crystal	symmetry	case	theory	result
InMgZr₂	Pmmm, No. 47	-	HISS	cell volume per atom 21.8 Å³/atom
SrRu2S4O2	C2	+2% biaxial strain in the (001) plane	DFT (PBEsol)	N(E) within ~0.2 eV of E_F 0.428 states/eV per atom; strain-induced change in total energy 6.746 meV per atom; mean biaxial stress (tension positive) 2.980 GPa